Calculated properties

| formula | system | method | remark | favored charge state at E_F = E_V of orthorhombic Hf0.5Zr0.5O2 [e] | favored charge state at E_F = E_C of orthorhombic Hf0.5Zr0.5O2 [e] |
|---|---|---|---|---|---|
| an O vacancy with added H near the interface of orthorhombic Hf0.5Zr0.5O2(100) on amorphous SiO2 | 5.9 Å into the orthorhombic Hf0.5Zr0.5O2 from interface 1 | r²SCAN | one site in one model; shallow levels aren't counted; the passivant doesn't stay bonded at the defect; a nearby site is lower; a lower state of another sort isn't counted; its depth differs with its charge | 3 | -1 |